First-principles data

Q: What does transition-state theory on HSE06-D3(BJ)//r2SCAN+rVV10 give for the reaction N-GaCl2* + NH3 → N-GaCl(NH2)* + HCl (co-reactant's ligand exchange; following N-H* + GaCl3 → N-GaCl2* + HCl; the grafted Ga is bonded to one N and one NH2 of the surface) on GaN(10-10) surface with one NH2 bonded to each topmost Ga atom and one H to each topmost N atom (0.99 nm² supercell) (remark: r2SCAN+rVV10 missed its lab check on barriers; a higher saddle may lie on the way; the products lie above the transition state)?
A: The log10 of the reaction rate per free site (s⁻¹) from the gas phase at 1 Torr and 100 °C is -4.3, the log10 of the reaction rate per free site (s⁻¹) from the gas phase at 1 Torr and 200 °C is -3.0, the log10 of the reaction rate per free site (s⁻¹) from the gas phase at 1 Torr and 300 °C is -2.2, the log10 of the reaction rate per free site (s⁻¹) from the gas phase at 1 Torr and 400 °C is -1.6, the log10 of the first-order rate constant in s⁻¹ for barrier crossing from the adsorbed state at 100 °C is 0.0 and the log10 of the first-order rate constant in s⁻¹ for barrier crossing from the adsorbed state at 200 °C is 2.4.

Q: What does HISS give for the H_i–N_O pair in B4 zinc monoxide (N↑ − N↓ equivalent to 1 μB at q = +3 and 0 μB at q = +2) (remark: one charge is never the lowest (negative U); the pair isn't bound at some charges; such values missed their lab check)?
A: The Franck–Condon energy EFC in final charge state +3, from the ground-state geometry of initial charge state +2 is 1.31 eV, the Huang-Rhys parameter for charge state +3, from the relaxed geometry of charge state +2 is 37, the effective phonon energy at charge +3, +3/+2 configuration coordinate is 32 meV, the Franck–Condon energy EFC in final charge state +2, from the ground-state geometry of initial charge state +3 is 1.48 eV, the Huang-Rhys parameter for charge state +2, from the relaxed geometry of charge state +3 is 41 and the effective phonon energy at charge +2, +3/+2 configuration coordinate is 34 meV.

Task: estimate the HSE06 on r2SCAN geometries result for an O atom (bonded to 1 In and 2 Ga; 3.71 Å from the defect) at an O vacancy holding two H (charge 0; as two H on metals; the missing O was bonded to 2 In, 1 Ga and 1 Zn; nearest metals In at 2.0 Å, Ga at 2.3 Å, Zn at 2.6 Å, In at 2.6 Å and Zn at 3.5 Å) in a-InGaZnO4 (low density, 4.75 g/cc) (remark: such values missed their lab check; a learned potential made the glass; includes a lasting rearrangement of the glass).
Answer: ¹⁷O quadrupole coupling C_Q (eQV_zz/h) 5.08 MHz

Task: estimate the G0W0@ωB97X-D3(BJ)//ωB97X-D3(BJ) result for gaseous RuF5 (name: ruthenium pentafluoride) (remark: not checked against measurements).
Answer: binding energy of occupied level 1, counted from the highest, with levels of like energy grouped 13.4 eV, binding energy of occupied level 2, counted from the highest, with levels of like energy grouped 14.5 eV, binding energy of occupied level 3, counted from the highest, with levels of like energy grouped 15.0 eV, binding energy of occupied level 4, counted from the highest, with levels of like energy grouped 15.3 eV, binding energy of occupied level 5, counted from the highest, with levels of like energy grouped 15.7 eV and binding energy of occupied level 6, counted from the highest, with levels of like energy grouped 15.7 eV

Q: What does GGA-PBEsol give for the band of the free N-H stretch of hydrogen-bonded NH2 bonded to Mo (one mode per cell) at the reacting site after the step O-MoOCl3* + NH3 → O-MoOCl2(NH2)* + HCl (earlier: MoOCl4 binds at O-H and loses Cl as HCl) on α-cristobalite SiO2(101) with 4.9 single silanols per nm² (1.6 nm² cell) (remark: not checked against measurements; the product may have lower forms; rough, from few k-points)?
A: The IIR per cell (in-plane, x + y) is 50 km/mol.

Task: estimate the HSE06 (relaxed in HSE06) + transition-state theory with r2SCAN prefactors result for H_i in a-In-Sn-O (In:Sn = 1:1) (averaged across sites) (remark: a learned potential made the glass; not checked against measurements; in r2SCAN it would probably ionise first at some sites; a larger cell would probably lower r2SCAN's barrier at some sites).
Answer: log10(rate/s⁻¹) at T = 100 °C, metal-bound H hopping to another metal by the lowest-barrier path, charge -1 2.4, log10(rate/s⁻¹) at T = 250 °C, metal-bound H hopping to another metal by the lowest-barrier path, charge -1 5.5 and log10(rate/s⁻¹) at T = 400 °C, metal-bound H hopping to another metal by the lowest-barrier path, charge -1 7.2

Q: What does r²SCAN give for an O atom (bonded to 3 Ga; 2.87 Å from the defect) at an O vacancy (charge +2; the missing O was bonded to 3 Ga; nearest metals Ga at 2.4 Å, Ga at 2.7 Å, Ga at 2.9 Å, Ga at 3.3 Å and Ga at 3.5 Å) in amorphous In-Ga-Zn oxide (In:Ga:Zn = 1:4:1) (remark: not checked against measurements; a learned potential made the glass; without the cell's charged background, about 0.2 eV higher per unit of positive charge; with the core hole its sign may differ)?
A: The initial-state O 1s binding energy relative to the average for oxygen in the defect-free film is 0.39 eV and the initial-state contribution to the O 1s binding energy shift, referenced to the same atom with no defect present is -0.26 eV.

Task: estimate the LAK on r2SCAN geometries result for an In atom (bonded to 6 O; 3.74 Å from the defect) at an O vacancy (charge +2; the missing O was bonded to 4 In; nearest metals In at 2.1 Å, In at 2.2 Å, In at 2.4 Å, In at 2.7 Å and In at 3.2 Å) in amorphous indium-gallium oxide (2:1 In:Ga) (remark: such values missed their lab check, which had only other elements; a learned potential made the glass).
Answer: ¹¹⁵In quadrupolar coupling constant C_Q 277 MHz